Simulation summary

Q: What does mBJ give for filled beta-cristobalite-type CsTaN2 in Fd-3m (remark: doubtful)?
A: The hole effective mass (harmonic mean over directions) is 0.637 m_e.